Calculated properties

With DD-RSH-CAM, we obtain for a C interstitial ($\mathrm{C_{i}}$) in rhombohedral barium metatitanate a shortest C–O bond length, q = +4 of 1.26 Å, a shortest C–O bond length, q = +2 of 1.26 Å, a shortest C–O bond length, q = -1 of 1.29 Å and a shortest C–O bond length, q = -2 of 1.32 Å.

With PBEsol (partly with r2SCAN force constants) + T-matrix and Boltzmann transport, we obtain for Sb on Si's site in diamond cubic Si in Fd-3m (charge +1, no free-carrier scattering, 1e20 defects/cm³) (remark: the same calculation in r2SCAN missed its lab check on dopants that give free carriers) a mode-averaged phonon-defect scattering rate at 1 THz with only the interatomic force constants (IFCs) perturbed of 0.0040 ns⁻¹, a mode-averaged phonon-defect scattering rate at 1.5 THz with only the interatomic force constants (IFCs) perturbed of 0.026 ns⁻¹, a mode-averaged phonon-defect scattering rate at 2 THz with only the interatomic force constants (IFCs) perturbed of 0.12 ns⁻¹, a mode-averaged phonon-defect scattering rate at 3 THz with only the interatomic force constants (IFCs) perturbed of 3.7 ns⁻¹, a mode-averaged phonon-defect scattering rate at 4 THz with only the interatomic force constants (IFCs) perturbed of 25 ns⁻¹ and a mode-averaged phonon-defect scattering rate at 6 THz with only the interatomic force constants (IFCs) perturbed of 13 ns⁻¹.

With HSE06, we obtain for (Mg, Ge)-codoped w-GaN with Mg on 12.5% and Ge on 12.5% of cation sites (stress-free, one quasi-random Ga36Mg6Ge6N48 cell, single domain) (remark: not checked against measurements) an elastic stiffness coefficient c11 (Voigt notation) of 340 GPa, an elastic stiffness coefficient c12 (Voigt notation) of 126 GPa, an elastic stiffness coefficient c13 (Voigt notation) of 94 GPa, an elastic stiffness coefficient c33 (Voigt notation) of 358 GPa and an elastic stiffness coefficient c44 (Voigt notation) of 94 GPa.

Calculations on a Mn dopant on a Ga site (MnGa) in indium gallium zinc oxide (InGaZnO$_{4}$) in P2/m (Ga and Zn ordered in rows, charge 0, spin 2, about Cs symmetry, nucleus: Ga with 5 O at 1.87 to 2.18 Å, 3.33 Å from the atom with the most spin, mean of 2 alike) with r2SCAN on HSE06 geometries yield a C$_{Q}$(⁶⁹Ga) of 11.2 MHz and a Voronoi spin population of the atom of 0.006 electrons.

With HSE06-D3(BJ)//r2SCAN+rVV10 with a ωB97M-V cluster correction, we obtain for the etch step (*O)3Si(CH3) + H(g) → (*O)3Si(CH2•) + H2(g) (H• taking H) on hydroxylated (101) face of α-cristobalite (SiO$_{2}$) bearing 4.9 Q³ silanols per nm² (1.63 nm² cell) (remark: not checked against measurements) a reactant adsorption energy (negative if bound) of -0.02 eV, an energy of reaction for infinitely separated reactants and products of 0.05 eV, a ΔE (separated reactants → adsorbed products) of -0.02 eV and a desorption energy E$_{des}$ of the volatile product of 0.07 eV.

Calculations on tetragonal HfO$_{2}$ (P42/nmc) whose cation sites are 6.25% Gd and 3.12% Si and whose O sites are 1.56% vacant for charge compensation (stress-free, one quasi-random Hf29Gd2SiO63 cell) with r2SCAN (remark: the same calculation in r2SCAN+rVV10 missed its lab check; the tetragonal cell is distorted, and is tetragonal only on average; the cell is held, and may deform if free) yield a mean strain-clamped static permittivity, electronic plus ionic of 31.4, a minimum principal value of the static relative permittivity tensor at fixed strain of 21.9, an intermediate principal static κ at fixed strain of 32.6 and a maximum principal static dielectric constant, strain-clamped of 39.8.

Calculations on the polar Pca2₁ phase of HfO$_{2}$ with 6.25 cat.% Pb and compensating vacancies on 3.12% of O sites (stress-free, one quasi-random Hf30Pb2O62 cell, uniform polarization reversal with oxygen crossing the cation planes, through Pbcm) with r2SCAN (remark: not checked against measurements) yield a polarization reversal barrier of 155.8 meV per formula unit, an energy of the switched state relative to the initial state, with the dopant sites unchanged of 0.1 meV per formula unit and a c-axis spontaneous polarization, half the polarization change on switching of 66.0 μC cm⁻².

With ωB97M-V//ωB97X-D3(BJ), we obtain for AlH$_{2}$⁻ formation by dissociative electron capture in gaseous AlH$_{2}$(vinyl) with loss of a C$_{2}$H$_{3}$ radical (remark: not checked against measurements) a 0 K thermochemical threshold energy of 2.86 eV.

Calculations on an O vacancy (charge +1; the missing O was bonded to 3 Ga; nearest metals Ga at 1.9 Å, Ga at 2.1 Å, Ga at 2.3 Å, Ga at 3.3 Å and In at 3.4 Å) in amorphous indium-gallium oxide (1:1 In:Ga) with r2SCAN (remark: not checked against measurements; a learned potential made the glass; the structure isn't a minimum in HSE06; it may ionize in a larger cell; this form is never the stable one in HSE06) yield an rms width of the whole ESR spectrum from In, Ga and H hyperfine coupling of 71.0 mT, a standard deviation of the full EPR spectrum due to In, Ga and H hyperfine splittings excluding the largest-contributing nucleus of 26.3 mT and a spin PR (fraction of the ~180-atom supercell) of 0.046.

Calculations on tetragonal (P42/nmc) ZrO2 with Al on 6.25% of the cation sites and compensating vacancies on 1.56% of the O sites (clamped to the polar phase's (001) plane at -1% biaxial strain, in its own lowest orientation, one quasi-random Zr30Al2O63 cell) with r2SCAN+rVV10 yield a Bader charge of Al (average) of 2.59 e, a Bader charge of Zr (average) of 2.69 e and a Bader charge of O (average) of -1.36 e.

Calculations on the dissociation of adsorbed NH$_{2}$NH into adsorbed NH$_{2}$N and H on Ru(10$\bar{1}$5) with rev-vdW-DF2 (remark: this method missed its lab check) yield an activation energy (E$_{a}$) relative to the adsorbed reactant state of 1.19 eV.

Calculations on the magnesium recoil atom in magnesium monoxide (MgO) in Fm$\bar{3}$m (bonded to 6 O, 184-atom cell at 0 K, kicked along [-0.1 0.11 -1], 8° from pointing at a bonded neighbour, on a line that passes 0.3 Å from the O atom 2.1 Å ahead, one trajectory after a recoil of 97.2 eV) with RPBE on r2SCAN geometries (remark: not checked against measurements) yield a highest potential energy of any trajectory frame, referenced to the ideal crystal of 67.38 eV.

With harmonic transition-state theory on RPBE//rev-vdW-DF2, we obtain for CH$_{2}$CHCHC* dissociation to CHCHCHC* + H* over the hexagonal MoSi$_{2}$(10$\bar{1}$1) surface with Si termination (remark: the barrier may be too low, as DFT didn't follow the whole path) a log10(k$_{1}$/s⁻¹), forward step, T = 200 °C of 4.3, a log10(k$_{1}$/s⁻¹), forward step, T = 300 °C of 5.8, a log10(k$_{1}$/s⁻¹), forward step, T = 400 °C of 6.9 and a log10 of the site-normalized backward rate constant in s⁻¹ at unit coverages, 300 °C of 6.1.

Calculations on Pt$_{2}$NiGe in Fmmm (r2SCAN structure, axes a < b < c) with r2SCAN with spin–orbit coupling yield a product of bulk resistivity and electron mean free path for current along a, with constant mean free path of 68.6 ×10⁻¹⁶ Ω m², a ρλ along the b axis at constant λ of 56.0 ×10⁻¹⁶ Ω m², a (ρ₀λ)_c, constant mean free path of 58.1 ×10⁻¹⁶ Ω m² and a resistivity-mean free path product ρλ in the constant-λ approximation (from the orientationally averaged conductivity) of 60.5 ×10⁻¹⁶ Ω m².

With r2SCAN-D4//ωB97X-D3(BJ), we obtain for the gas-phase dissociation Mo(NtBu)2Me → Mo(NtBu)2 + CH3 (remark: not checked against measurements; a ground state's spin is unsure) a ΔE$_{diss}$(0 K) of 2.81 eV.

Calculations on Mo on Ir's site in amorphous Ir45Ta55 (mean over sites) with r2SCAN (remark: this method missed its lab check; a learned potential made the glass; some hops end in hardly any well; only 2 sites gave a value; sites were chosen for an easy hop of the host's atom) yield a vacancy-hop activation energy relative to Ir self-diffusion (migration barrier difference minus binding energy) of -0.19 eV.